| crystal | space group | functional | average plasma frequency ωp [eV] |
|---|---|---|---|
| LaW2O6 | P4/mmm | r2SCAN, from the Fermi surface | 3.06 |